Compound & System & Method & Remark & Cu-O bond length in the transition state (breaking bond) [Å] & Imaginary frequency of the transition state (magnitude, rigid slab) [cm⁻¹] & q$_{ads}$(TS), net Bader charge [e] & Zero-point vibrational energy correction to the forward reaction barrier [eV] \\
\hline
reaction Cu(acac)2* → Cu(acac)* + acac* on Al-terminated θ-CuAl2(001) precovered with 1.1 acac per nm² & 1.83 nm² cell, acac: acetylacetonate & rev-vdW-DF2 & the barrier may be far too high, as the path may not begin at the reactant's lowest pose; the surface itself rearranges & 3.79 & 78 & -3.54 & -0.01 \\